Compound & Space group & Case & Theory & Remark & Result \\
\hline
alpha-ZrBa₂F₈ & - & - & r²SCAN & - & specific heat capacity at constant volume cV (T = 298 K) 0.461 J/g·K \\
NiAs-type SnIr & - & - & PBEsol+SOC & - & dimensionless electron–phonon coupling (EPC) strength λ 0.38; partial λ of the lowest three phonon branches relative to λ_tot 60 %; SC transition temperature (Tc) 0.11 K; anisotropic Tc 0.14 K; McMillan superconducting critical temperature 0.13 K; Allen–Dynes Tc 0.13 K \\
Ni2ZrSb & P63/mmc & - & PBEsol+SOC & - & Tc (μ* = 0.10) 1.0 K; Tc (μ* = 0.16) 0.20 K \\
BiNi2FeO6 & R3 & - & r2SCAN+U and HSE06 & signs depend on the cell's orientation & piezoelectric matrix element e11 (stress-charge form) 0.12 C m⁻²; piezoelectric matrix element e14 (stress-charge form) 0.00 C m⁻²; piezoelectric matrix element e15 (stress-charge form) -0.50 C m⁻²; piezoelectric matrix element e22 (stress-charge form) -0.25 C m⁻²; piezoelectric matrix element e31 (stress-charge form) 0.12 C m⁻²; piezoelectric matrix element e33 (stress-charge form) 0.36 C m⁻² \\
AlGaZnTe₃Se & P1 & - & r2SCAN and r2SCAN+rVV10 & - & refractive index n for polarisation along θ = 65° from z, φ = −49° from x 2.731; refractive index n for polarisation along θ = 89° from z, φ = 41° from x 2.804; refractive index n for polarisation along θ = 25° from z, φ = 134° from x 2.810 \\
CoRuF6 & R-3 & - & r2SCAN+U and HSE06 & - & static dielectric constant 5.5 \\
MnRb₄Br₆ & R3̄c & - & r2SCAN+U+rVV10 and HSE06 & - & electronic contribution to the dielectric constant 2.76; ionic dielectric constant 3.00; refr. index 1.66; optical anisotropy Δn 0.002; R (below Eg) 0.062; electronic polarizability 34.0 Å³ per formula unit \\
Ga₂Ru & Fddd & electrons in the conduction band & r2SCAN+SOC & The undoped crystal's own electrons and holes change the coefficient by 10 μV/K or more up to 10¹⁸ per cm³ at 300 K, up to 10²⁰ at 600 K and up to 10²⁰ at 900 K, and the second set's often at heavier doping and lower temperature too. Those values, of which some even have their sign reversed, hang on the gap, and on giving electrons and holes the same relaxation time. HSE06 gives these bands a gap of 0.59 eV & largest ratio of power factor to scattering time at room temperature 17 ×10¹⁰ W/(m K² s); largest ratio of power factor to scattering time at 600 K 52 ×10¹⁰ W/(m K² s); largest ratio of power factor to scattering time at 900 K 86 ×10¹⁰ W/(m K² s) \\
Na₂RbBO₃ & Pmmn & electrons in the conduction band & r2SCAN+SOC & - & S at carrier concentration 1e+18 cm⁻³ and T = 600 K -486 μV/K; S at carrier concentration 1e+19 cm⁻³ and T = 600 K -291 μV/K; S at carrier concentration 1e+20 cm⁻³ and T = 600 K -119 μV/K \\
Mo₂ULi₂O₁₀ & P1̄ & electrons in the conduction band & HSE06+SOC & The electrons are so heavy that they may hop rather than move in bands, which the calculation assumes & S at carrier concentration 1e+18 cm⁻³ and T = 300 K -748 μV/K; S at carrier concentration 1e+19 cm⁻³ and T = 300 K -549 μV/K; S at carrier concentration 1e+20 cm⁻³ and T = 300 K -350 μV/K; S at carrier concentration 1e+21 cm⁻³ and T = 300 K -142 μV/K \\
Y₂BaSi₂O₇F₂ & P1̄ & absolute temperature 300 K & r²SCAN & - & κ_lat 3.0 W m-1 K-1; κ_lat without phonon-isotope scattering 3.0 W m-1 K-1; κph with boundary scattering for 100 nm grains 2.2 W m-1 K-1; lattice component of thermal diffusivity 1.3 mm²/s; volumetric heat capacity at constant volume 2.27 MJ/(m³ K); heat-capacity-weighted mean anharmonic linewidth relative to frequency (%) 2.0 \\
InSr₂F₇ & P2₁/c & electrons in the conduction band & HSE06+SOC & - & S at carrier concentration 1e+18 cm⁻³ and T = 900 K -567 μV/K; S at carrier concentration 1e+19 cm⁻³ and T = 900 K -370 μV/K; S at carrier concentration 1e+20 cm⁻³ and T = 900 K -184 μV/K \\